| formula | symmetry | system | theory | remark | highest Γ-point phonon frequency [cm⁻¹] |
|---|---|---|---|---|---|
| Al₁₀WTi | P312, trigonal | - | DFT (PBEsol) | without LO-TO splitting | 387 |
| V5W2 | R-3m | - | DFT (PBEsol) | without LO-TO splitting | 285 |
| Zn₂CuRu | Fm3̄m, cubic | - | PET-OMAD-S (machine-learned potential) | without LO-TO splitting | 230 |
| UCsO₃Br | P2₁/m, monoclinic | ε_[010] = +2%, uniaxial | DFT (r2SCAN) | without LO-TO splitting | 843 |
| Cu₂LuLaO₄ | P3̄m1, trigonal | - | DFT (PBEsol) | without LO-TO splitting | 721 |
| NbNi2Al5 | I4/mmm | - | DFT (PBEsol) | without LO-TO splitting | 371 |
| SnNiCu₂ | P4/mmm, tetragonal | ε_[110] = -3%, uniaxial | DFT (PBEsol) | without LO-TO splitting | 254 |
| Al₄GaBSb₆ | P3m1, trigonal | - | DFT (PBEsol) | without LO-TO splitting | 551 |
| C₂₂H₄F₈O₂ | P1̄, triclinic | external pressure of 6 GPa | rVV10 | without LO-TO splitting | 3249 |
| SnZnSe | P3m1, trigonal | - | PET-MAD-S 1.6 (machine-learned potential) | without LO-TO splitting | 155 |
| ScCoBC | Pm | Pm order with 100% unlike pairs | MACE-MPA-0 (machine-learned potential) | without LO-TO splitting | 1089 |
| In5GaAs3Sb3 | P3m1 | - | MACE-MPA-0 (machine-learned potential) | without LO-TO splitting | 218 |
| Zn₄TaSc | P6₃mc, hexagonal | - | PET-OMAD-S (machine-learned potential) | without LO-TO splitting | 295 |
| PbMnSb₂O₈ | Cmmm, orthorhombic | - | DFT (PBEsol) | without LO-TO splitting | 619 |
| ZrSiC2 | P-4m2 | - | hybrid DFT (HSE06) | without LO-TO splitting | 763 |
| AlFe₂Ta | P4/mmm, tetragonal | - | DFT (r2SCAN) | without LO-TO splitting | 391 |